DFT results

With B3LYP, we obtain for Mg6Si2NF (Fm-3m) (biaxially strained by +1.6% in the (111) plane) a volume of 16.0 Å³ per atom.
Calculations on CoNi4Si10 (C2/m) (-2% strain applied along the [001] axis) with DFT (PBEsol) yield a theoretical band gap of 0.00 eV.
With HSE06 hybrid DFT, we obtain for Na2CdBr4 (Cmmm) a theoretical band gap of 4.39 eV.
Calculations on NiAgCuAl (Pmmm) with HSE12s yield a density of states within about 0.2 eV of the Fermi level of 0.283 states/eV per atom and a mean Fermi velocity of 9.207 10⁵ m/s.